α-cristobalite SiO2(101) with 4.9 single silanols per nm², reaction O-SiCl3* + H2O2 → O-SiCl2(OOH)* + HCl (co-reactant's ligand exchange; following O-H* + SiCl4 → O-SiCl3* + HCl; the grafted Si is bonded to one O of the surface), 1.63 nm² cell by rev-vdW-DF2//r²SCAN+rVV10 (remark: not checked against measurements) → adsorption energy before reaction (negative if bound) -0.62 eV, reaction energy (from the separated reactants to the separated products) -0.03 eV, reaction energy (from the separated reactants to the separated products, at the best site found) -0.31 eV, reaction energy (from the separated reactants to the adsorbed products, before desorption) -0.49 eV, desorption energy of the gaseous product 0.46 eV